Calculated properties

crystal & space group & functional & magnetic moment [μB/atom] \\
\hline
Sr$_4$AuGa & P4/mmm & r2SCAN+rVV10 & 0.00 \\
strontium nickel molybdate (Sr$_2$NiMoO$_6$) & Fm$\bar{3}$m & r2SCAN+U & 0.00 \\
NpI$_4$ & C2/c & r2SCAN+rVV10 & 0.00 \\
YCoCuSi$_2$ & I$\bar{4}$m2 & DFT-r2SCAN & 0.29 \\